Calculated properties

the reaction RhCl(CO)2* + O* → RhCl(CO)* + CO2* on Rh(111) was studied in harmonic transition-state theory on RPBE//rev-vdW-DF2 (remark: the saddle is only one stage's, and another may be higher; a lower path, on which other bonds change too, may exist; DFT didn't follow the whole path), where its log10(kf/s⁻¹) at 200 °C, per site at unit coverages equals -2.8, its log10(kf/s⁻¹) at 300 °C, per site at unit coverages equals 0.1, its log10(kf/s⁻¹) at 400 °C, per site at unit coverages equals 2.1 and its 300 °C reverse rate constant per site at unit coverages, log10(k/s⁻¹) equals -2.5. the surface step Ru(CH₂CHCH₂)₂* + O* → Ru(CH₂CHCH₂)(CH₂CHCH)* + OH* on the (0001) face of ruthenium was studied in harmonic transition-state theory on RPBE//rev-vdW-DF2 (remark: a lower path, on which other bonds change too, may exist; the barrier may be far too high, as the path may not begin at the reactant's lowest pose), where its log10(kf/s⁻¹) at 200 °C, per site at unit coverages equals -0.7, its log10(kf/s⁻¹) at 300 °C, per site at unit coverages equals 1.8, its log10(kf/s⁻¹) at 400 °C, per site at unit coverages equals 3.6 and its 300 °C reverse rate constant per site at unit coverages, log10(k/s⁻¹) equals 2.5. CCCCC* → CCC* + C2* on Mo(321) was studied in harmonic transition-state theory on rev-vdW-DF2 (remark: this method missed its lab check on barriers), where its log10 of the forward rate constant in s⁻¹ at 200 °C equals 7.5, its log10 of the forward rate constant in s⁻¹ at 300 °C equals 8.5, its log10 of the forward rate constant in s⁻¹ at 400 °C equals 9.2 and its 300 °C reverse rate constant per site at unit coverages, log10(k/s⁻¹) equals 3.1. Within harmonic transition-state theory on optB88-vdW//rev-vdW-DF2, the reaction MoOCl₄* + SiH₃* → MoOCl₃* + SiH₃Cl* on the Si-terminated tetragonal MoSi₂(112) surface (remark: the same calculation in rev-vdW-DF2 missed its lab check on barriers; the surface itself rearranges; the path may rise further; only an estimate, as no saddle converged) is found to have a log10(kf/s⁻¹) at 200 °C, per site at unit coverages of 5.1, a log10(kf/s⁻¹) at 300 °C, per site at unit coverages of 6.2 and a log10(kf/s⁻¹) at 400 °C, per site at unit coverages of 7.0. Within harmonic transition-state theory on r²SCAN+rVV10//rev-vdW-DF2, (CH₃)₂NNH₂* → CH₃N(CH₂)NH₂* + H* on Ir(111) precovered with 11.6 F/nm² (periodic surface cell of 1.03 square nanometres) (remark: the same calculation in rev-vdW-DF2 missed its lab check on clean surfaces' barriers; may be too fast, as any rise to the separated fragments isn't counted) is found to have a log10 of the forward rate constant in s⁻¹ at 200 °C of 10.4, a log10 of the forward rate constant in s⁻¹ at 300 °C of 10.8 and a log10 of the forward rate constant in s⁻¹ at 400 °C of 11.1.